DFT results

* β′-molybdenum(VI) oxide, point defect Ge_Mo (site 2 of 2), site fraction 1/8: DFT-LDA net spin moment of the cell 2 μB, largest spin moment on one atom 0.693 μB
* V15Rh [Pm-3m, #221], neutral point defect Va_V (site 1 of 4), 32-site supercell: r²SCAN density of states within about 0.4 eV of the Fermi level 1.258 states/eV per atom
* tetragonal yttrium dicarbide [I4/mmm, #139], point defect Cl_C, site fraction 1/16: r2SCAN+SOC density of states within about 0.4 eV of the Fermi level 0.240 states/eV per atom
* YCo2P2 [P-3m1, #164], point defect Bi_P, site fraction 1/12: PET-OMat-S (machine-learned potential) substitution energy 3.12 eV
* BiSb5Te9 [P3m1, #156], neutral point defect Vac_Sb (site 3 of 5), 45-site supercell: PBE0 (remark: doubtful) net spin moment of the cell 1 μB
* NbPd2Al3 [P4/mmm], Hf substituting for Nb, 1 in 4: HSE (remark: doubtful: it includes the strain energy of another functional's geometry) substitution energy -0.13 eV
* CsCdInP2 [C2/m, #12]: HSE shortest distance between two atoms 2.556 Å
* Ru2CoAl2 [I4/mmm]: DFT-LDA density of states within about 0.2 eV of the Fermi level 0.911 states/eV per atom, spin polarisation near the Fermi level -13.79 %, shear modulus (Hill average) 107.2 GPa, Young's modulus (Hill average) 275.0 GPa, elastic constant C11 290.9 GPa, elastic constant C12 196.0 GPa
* MgYAu2 [P6_3/mmc, #194], point defect Mn_Mg, site fraction 1/8: r²SCAN substitution energy 0.61 eV
* ScTeI [Pmmn, #59]: rVV10 (remark: doubtful) mean electron mass 0.85 electron masses
* Nb2Se9 [C2/c]: HSE06+D3(BJ) calculated widest gap near the Fermi level 1.423 eV, calculated gap between filled and empty levels 1.423 eV
* Sr2PdAg [P4/mmm]: GGA-PBEsol elastic Debye temperature 195.7 K
* RbNa2NiO2 [I4/mmm, #139], (100)-oriented surface, slab thickness = 4.6 Å: r²SCAN largest spin moment on one atom 0.843 μB
* Be3ZnTe2S2 [Cmm2, #35]: GGA-PBEsol volume 19.2 Å³ per atom
* Be3CdZn2Te6 [P3m1]: HSEsol calculated widest gap near the Fermi level 2.022 eV, calculated gap between filled and empty levels 2.022 eV
* Sr2Ni3, film, in (100) orientation,, roughly 8 angstroms thick: GGA-PBEsol lattice constant a 5.050 Å, lattice constant b 9.175 Å, mean distance to the nearest neighbour 2.570 Å, height between the outermost atoms 7.102 Å